First-principles data

[r²SCAN] Cu (Fm-3m), W-F pair (W on Cu's site and F on Cu's site), 108-site supercell, 4.59 Å apart, on lattice sites 4.37 Å apart, sharing no host neighbours: relaxation volume change ΔV_rel on pairing = -0.1 Å^3, maximum host-atom displacement = 0.06 Å, QTAIM atomic charge q(W) = 0.56 e, minimum W-Cu distance = 2.56 Å, off-centre shift of tungsten relative to its lattice site = 0.01 Å, QTAIM atomic charge q(F) = -0.75 e